gas-phase reaction InF3(py) → InF3 + pyridine, py: pyridine
functional: PBE0-D3(BJ)
In-N bond length to the leaving ligand in the reactant: 2.232 Å
summed Wiberg-Mayer bond order to the departing ligand: 0.41
inverse compliance constant of the breaking bond: 124 N/m
total Bader charge of the departing ligand in the reactant complex: 0.17 e
De to unrelaxed fragments: 177 kJ/mol

non-crystalline In–Ga–Zn oxide with [In]:[Ga]:[Zn] = 4:2:3, In atom (bonded to 5 O; 2.68 Å from the defect) at an O vacancy holding two H (charge +2; as one H on metal and a hydroxyl; the missing O was bonded to 4 In; nearest metals In at 2.1 Å, In at 2.3 Å, In at 2.6 Å, In at 2.6 Å and In at 3.3 Å)
functional: LAK on r²SCAN geometries
remark: such values missed their lab check, which had only other elements; a learned potential made the glass; the sign means little, as η is near 1
¹¹⁵In quadrupole coupling C_Q (eQV_zz/h): -319 MHz

gaseous Hf(N(SiH3)2)(CH3)Cp2
functional: ωB97X-D3(BJ)
dipole moment μ: 3.03 D

sinoite (Si₂ON₂), B interstitial (Bᵢ)
functional: HSE06
remark: a lower state may be missing; the carriers may be the host's own; a charge may not be stable; this method missed its lab check
lower limit of the stable charge states: -3 e

wurtzite-structure Al₀.₆₇Sc₀.₃₃N with 8.33% of its cation sites occupied by La, film orientation (0001), +2% biaxial strain, Al₂₈Sc₁₆La₄N₄₈ simulation cell, one quasi-random structure
functional: PBEsol
remark: not checked against measurements
lattice constant a: 3.400 Å
unit-cell edge c: 4.939 Å

bare C54-TiSi2(001), surface Ti atom (bonded to H and 8 Si, and to C and Al of the adsorbate; 0.1 Å above the adsorbate-free surface's top heavy atom) beside intact adsorbed AlMe3, coverage 0.64 per nm²
functional: PBEsol ΔSCF on r²SCAN+rVV10 geometries
remark: its lab check passed, but had no case like this; the thin slab distorts; the surface is metastable, as it has a lower form; a bond of the surface opens
Ti 2p3/2 binding energy shift relative to the substrate peak: 0.64 eV

pair of neutral Ar and Pt atoms in vacuum, lowest-energy state found, separate α and β spatial orbitals
functional: scalar-relativistic r²SCAN
number of excess majority-spin electrons at a distance of 0.3 Å: 0.00
number of excess majority-spin electrons at a distance of 0.35 Å: 0.00
number of excess majority-spin electrons at a distance of 0.4 Å: 0.00
number of excess majority-spin electrons at a distance of 0.45 Å: 0.00
number of excess majority-spin electrons at a distance of 0.5 Å: 0.00
number of excess majority-spin electrons at a distance of 0.6 Å: 0.00

diamond cubic Si (#227), B interstitial (Bᵢ), charge +1, atom: B with 5 Si at 2.02 to 2.25 Å, part of the defect
functional: HSE06 ΔSCF on r²SCAN geometries
remark: such values missed their lab check, which had only other elements; one k-point can split like atoms by about 0.3 eV
B 1s core-level shift with respect to B_Si in the -1 charge state: 1.77 eV

gaseous WOBr
functional: r²SCAN-D4//PBE0-D3(BJ)
energy of the broken-symmetry doublet relative to the quartet: 36.9 kJ/mol

aqueous cleavage of the Si-O bond of Si(OH)2-O in the ring Si(OH)2O(Si(OH)2O)3 (a cluster model of SiO2) by HF2⁻, 3 additional explicit H₂O, etchant at 1 mol L⁻¹, associative reaction path
functional: ωB97M-V/C-PCM//B3LYP-D4
remark: this method missed its lab check; the change with temperature is unreliable
per-bond log10 TST rate (rate in s⁻¹) for 1 M etchant at T = 80 °C: 5.8

vanadium on Mo's site in free-standing monolayer 2H-MoTe₂
functional: dielectric-dependent range-separated hybrid r²SCAN
most stable charge state for EF at midgap: -1 e
stable charge state, max.: 1 e
lower limit of the stable charge-state range: -1 e

Ga adatom on free-standing 1H-TaS₂ monolayer with a Ta monovacancy
functional: rev-vdW-DF2
remark: the same calculation in r2SCAN+rVV10 missed its lab check
E_sheet + E_free atom − E_sheet+atom at the most stable site: 5.14 eV
relative energy of the permeation transition state (reference: isolated atom): -2.99 eV
energy at the most stable site relative to bulk Ga: -2.48 eV
energy relative to bulk Ga at the transition state for passing through: -0.32 eV
ΔE at the most stable site, relative to an adatom on the defect-free sheet: -1.91 eV
relative energy of the pass-through transition state (zero: adatom on pristine sheet): 0.25 eV

Ag3 Pt1 (#221), structure optimized with r2SCAN
functional: r2SCAN
resistivity–mean free path product, constant-λ approximation: 10.5 ×10⁻¹⁶ Ω m²

gaseous ScCl, name: scandium monochloride
functional: ωB97M-V//ωB97X-D3(BJ)
remark: a ground state's spin is unsure; spin-contaminated
ground state multiplicity M: 1

non-crystalline In–Ga–Zn oxide with [In]:[Ga]:[Zn] = 1:3:2, O atom (neighbours Ga at 1.82 Å (which has 3 O), Ga at 1.83 Å (4 O); 2.67 Å from the defect) at an O vacancy (charge +1; the missing O was bonded to 2 Ga and 1 Zn; nearest metals Ga at 1.6 Å, Ga at 1.9 Å, Zn at 2.1 Å, Zn at 3.8 Å and Ga at 3.8 Å)
functional: LAK on r²SCAN geometries
remark: not checked against measurements; a learned potential made the glass; this form is never the stable one in HSE06
isotropic ¹⁷O hyperfine constant a_iso: -49.5 MHz
¹⁷O HFC tensor principal value of least magnitude: -34.7 MHz
intermediate-magnitude principal component of the oxygen-17 hyperfine interaction: -35.3 MHz
largest-magnitude principal value of the ¹⁷O hyperfine tensor: -78.5 MHz

OH⁻ formation from GeH(OH)₂ by gas-phase DEA with loss of neutral GeH(OH)
functional: PBE0-D3(BJ)//ωB97X-D3(BJ)
remark: not checked against measurements
thermodynamic energy threshold E_thr at 0 K: 1.18 eV

B-Ta₂O₅, Re at the Ta position (Re_Ta)
functional: HSE06
remark: spin-orbit coupling matters here, and is left out; less sure for a partly filled d or f shell; a charge may not be stable; the host's gap is unsure
(0/+) CTL above the VBM: 2.82 eV
(0/+) CTL below the CBM: 1.94 eV
(-/0) CTL above the VBM: 3.05 eV
(-/0) CTL below the CBM: 1.71 eV
(3-/2-) CTL above the VBM: 4.59 eV
(3-/2-) CTL below the CBM: 0.17 eV

gas-phase reaction B(OMe)3 + H2O → B(OH)(OMe)2 + MeOH
functional: ωB97M-V//PBE0-D3(BJ)
remark: not checked against measurements
enthalpy of reaction at 298 K: 5.7 kJ/mol
ΔG_rxn at 298 K and 1 bar: -1 kJ/mol
ΔG_rxn at 500 K and 1 bar: -6 kJ/mol
ΔG_rxn at 700 K and 1 bar: -11 kJ/mol

low quartz (SiO₂), C at the Si position paired with a Si vacancy (C_Si–V_Si), charge 0, atom: O with 2 O at 1.42 to 1.49 Å, part of the defect
functional: HSE06 ΔSCF on r²SCAN geometries
remark: such values missed their lab check
O 1s core-level binding energy shift from the defect-free crystal: 2.90 eV

the gas-phase dissociation PbS2 → PbS + S
functional: CCSD(T)//ωB97X-D3(BJ)
remark: not checked against measurements
bond dissociation energy at 0 K: 1.69 eV

the gas-phase reaction NiBr2 + SiH4 → NiHBr + SiH3Br
functional: ωB97M(2)//PBE0-D3(BJ)
remark: not checked against measurements; the saddle lies below the separated products; oxidative addition wasn't searched
Δ‡H (one step, 298 K, from separated reactants): 61.6 kJ/mol

RuO₄ adsorbed on CsCl-type RuSi(110) with Ru/Si termination
functional: optB88-vdW//rev-vdW-DF2
remark: the same calculation in rev-vdW-DF2 missed its lab check on binding energies
ΔG_ads (harmonic approximation, 200 °C, 10 Pa): -3.92 eV
ΔG_ads (harmonic approximation, 300 °C, 10 Pa): -3.64 eV
ΔG_ads (harmonic approximation, 400 °C, 10 Pa): -3.38 eV

ligand substitution in aqueous medium according to [Cu(H₂O)₄]⁺ + C₆H₁₂NO₄⁻ → [Cu(C₆H₁₂NO₄)(H₂O)] + 3 H₂O, ligand, in any protonation state: bicinate
functional: ωB97M-V/SMD//B3LYP-D4 with 12 explicit outer waters plus a DLPNO-CCSD(T) correction found without them
remark: the same calculation in ωB97M-V/SMD missed its lab check; the method's mean absolute error on like measurements is 2.3 log units
log K for binding at 25 °C: 7.8

bare W(100), one impact of a neutral 8 eV He atom, incident along the normal, on a line that passes 1.63 Å from W at the top and 1.06 Å from W 1.5 Å below the top, slab at 0 K, at the moment of the greatest force on the projectile
functional: r2SCAN
remark: not checked against measurements; one trajectory, not a mean
potential energy relative to the slab at rest and the projectile at infinity: 6.80 eV